Calculated properties

compound & space group & system & theory & result \\
\hline
Zr4CN2O & P2/m & - & MACE-MPA-0 (machine-learned potential) & volume per atom 12.5 Å3/atom \\
Hg$_{2}$Mg$_{2}$Se$_{3}$Te & P$\bar{4}$m2 & (100) in-plane biaxial strain of +1.6% & LDA & strain energy E$_{s}$ 3.233 meV atom⁻¹; direction-averaged in-plane stress σ$_{ip}$ (positive for tension) 1.155 GPa \\
BaLa$_{2}$Se$_{3}$ & P$\bar{3}$m1 & sheared by +2.4% between the [11$\bar{2}$0] and [0001] axes & r²SCAN & density of states within about 0.2 eV of the Fermi energy 0.455 states/eV per atom; strain energy E$_{s}$ 2.585 meV atom⁻¹; shearing stress 1.130 GPa \\
Ba$_{2}$IrO$_{4}$ & I4/mmm & (110) in-plane biaxial strain of +1% & HSE12+SOC & density of states within about 0.2 eV of the Fermi energy 0.162 states/eV per atom; strain energy E$_{s}$ 2.034 meV atom⁻¹; direction-averaged in-plane stress σ$_{ip}$ (positive for tension) 2.079 GPa \\